Simulation summary

- diamond cubic silicon (Fd-3m, #227), W in an interstitial position, neutral charge state: HSE06 (partly with r2SCAN force constants) + T-matrix and Boltzmann transport (remark: the same calculation in r2SCAN missed its lab check; from a small supercell, whose images affect the defect strongly) threshold defect concentration (lowering the lattice thermal conductivity at 300 K by 10%) 1.5e+18 cm⁻³, threshold defect concentration (lowering the lattice thermal conductivity at 300 K by 50%) 2.6e+19 cm⁻³
- α-cristobalite SiO2(101) with a surface fluorine density of 4.9 nm⁻², etch step (*O)3SiF + HF(g) + HF(g) → (*O)2SiF2 + *OH + HF(g) (HF breaking the Si-O back bond, with a second HF as the proton's relay), in-plane cell area of 1.63 nm²: r2SCAN+rVV10 (remark: charges from the smooth valence density) Bader charge of the reacting Si atom at the transition state 3.28 e, Bader charge of the reacting O atom at the transition state -1.56 e
- 4H-silicon carbide, Ti in an interstitial position, M_tot = 1 μ_B at q = +3, M_tot = 2 μ_B at q = +2: r²SCAN mass-weighted displacement ΔQ between the charge states (+3/+2) 0.97 amu^½ Å, largest displacement of an atom between the charge states (+3/+2) 0.10 Å
- amorphous InGaZnO4 (cooled at 270 K/ps), Zn atom (bonded to 5 O; 3.81 Å from the defect) at an O vacancy holding one H (charge +1; as H on metal; the missing O was bonded to 2 In and 2 Ga; nearest metals Ga at 1.8 Å, In at 2.1 Å, Ga at 2.3 Å, In at 2.5 Å and In at 3.6 Å): HSE06 on r2SCAN geometries (remark: such values missed their lab check; a learned potential made the glass) quadrupole coupling C_Q of ⁶⁷Zn -10.5 MHz
- reaction Ru(cyclo[C(C(CH3)2)CHCHC(CH3)CHCH])* → Ru* + cyclo[C(C(CH3)2)CHCHC(CH3)CHCH]* on Ru(10-11): RPBE//rev-vdW-DF2 (remark: this method puts whole depositions too far uphill) reaction energy (each species adsorbed separately) -0.10 eV
- cubic GaAs (gallium arsenide) (F-43m, #216), S_As at the (111) extrinsic stacking fault, defect charge of +1: HSE06 on r2SCAN geometries (VASP) (remark: not checked against measurements; uncertain by about 0.005 eV from the potential step across the fault) segregation energy (on the site nearest the fault plane, negative if bound, from the side of the polar fault on which the guest's energy is lower) -0.001 eV, segregation energy (on the lowest site near the fault, negative if bound, from the side of the polar fault on which the guest's energy is lower) -0.018 eV
- reaction [NiCl2]2(g) + 7/5 Si2H6(g) → Ni2Si(s) + 2/5 SiHCl3(g) + 7/5 SiCl2(g) + 4 H2(g): ωB97M(2) with measured sublimation enthalpies and rev-vdW-DF2's formation energy of the solid (remark: the same calculation in ωB97M-V missed its lab check) reaction enthalpy at 298 K -3.83 eV
- a free-standing (010) film of 4 cation layers cut from polar orthorhombic (Pca21) HfO2, polar axis c, bare: PBEsol on r2SCAN+rVV10 geometries (remark: not checked against measurements; it may have no barrier to the lower form; only metastable) surface energy (mean of both faces) 1.90 J/m², energy relative to the bulk monoclinic (P21/c) phase 840.7 meV per cation, magnitude of the difference between its faces' vacuum levels 0.00 eV
- aqueous half-reaction [Co(H2O)6]³⁺ + e⁻ ⇌ [Co(H2O)6]²⁺: r2SCAN-D4/SMD//B3LYP-D4 with no outer waters and a literature proton hydration energy (remark: the same calculation in ωB97M-V/SMD missed its lab check; the method's mean absolute error on like measurements is 0.26 V) standard reduction potential vs SHE 2.07 V
- a-Al2O3 slab with 7.2 OH per nm² following Mo(C6H6)2 → Mo(C6H6)(ads) + C6H6(g), reaction Mo(C6H6)* + H2 → MoH(C6H6)* + H* (with that H on an atom that held the fragment), supercell area of 1.11 nm²: rev-vdW-DF2//r2SCAN+rVV10 (remark: not checked against measurements; a lower path may exist; one patch of a glass that a learned potential made; the precursor's own reaction is doubtful; the saddle may be that of another motion; the slab has a lower form) activation barrier (from the adsorbed state) 1.96 eV, transition-state energy (relative to the separated reactants) 1.66 eV
- atomic H adsorbed on Mo(321) precovered with 5.4 SiCl per nm², 1.11 nm² cell: rev-vdW-DF2 (remark: an adsorbed state may be short-lived; the layer is metastable) net Bader charge on the adsorbate -0.43 e, work function change on adsorption 0.00 eV, highest harmonic wavenumber of the adsorbate 1176 cm-1
- Ge (Fd-3m), recoiling Ge atom, bonded to 4 Ge, 144-atom cell at 0 K, kicked about 3° off [111], 3° from pointing at a bonded neighbour, on a line that passes 0.1 Å from the Ge atom 2.5 Å ahead, one trajectory after a recoil of 11.9 eV: HSE06 on r2SCAN geometries (remark: not checked against measurements) energy stored in the relaxed damage 6.19 eV
- an O vacancy near the interface of HfO2/SiO2 on Si(001), 4.5 Å into the amorphous HfO2 from interface 2, the first interface of SiO2 with HfO2, at a site bonded to 3 Hf, Fermi level at the VBM of Si, against O2 molecules: HISS (remark: one site in one model; not checked against measurements) formation energy (charge 0) 6.63 eV
- gaseous GeOI, name: iodooxogermanium: r2SCAN-D4//ωB97X-D3(BJ) (remark: not checked against measurements; probably a little low, as the bonds to iodine come out too short) vertical electron affinity 2.87 eV, anion vertical detachment energy 3.51 eV
- (Mg, Si) co-doped layered hexagonal GaN with 12.5% Mg and 12.5% Si on the cation sites, layers held flat, relaxed lattice parameters and positions (zero stress), one Ga36Mg6Si6N48 SQS, no configurational averaging: PBEsol (remark: the same calculation in HSE06 missed its lab check) calculated band gap (counting any defect levels) 1.47 eV
- 3R-indium monoselenide, Si in an interstitial position, Δμ_i = 0 for all elements, relative to the elemental phases: rev-vdW-DF2 with HSE06 band edges (remark: a lower state may be missing; not checked against measurements) formation energy with Fermi level in mid gap 2.24 eV, most stable charge with Fermi level in mid gap 2 e
- substitutional Mg on the Al site at the 180° domain wall lying in the (10-10) plane of wurtzite AlN, zigzag IDB*, +2% biaxial strain perpendicular to c, q = -1, 93 Å² of wall per defect: LDA on r2SCAN+rVV10 geometries (remark: not checked against measurements; uncorrected for its images' field, which can attract the wall) binding energy to the wall (positive if they attract) 0.118 eV, size of its energy difference between the two domains 0.000 eV
- freestanding (100)-oriented rutile TiO2 (P42/mnm) film 6 cation layers thick, 2×2 lateral supercell (A = 54 Å²), top and bottom surfaces each carrying 1 H2O: r2SCAN+rVV10 (remark: not checked against measurements) spacing between cation layers 1 and 2 (counted from the surface, mean of both faces) 2.248 Å, spacing between cation layers 2 and 3 (counted from the surface, mean of both faces) 2.336 Å, spacing between cation layers 3 and 4 (counted from the surface, mean of both faces) 2.271 Å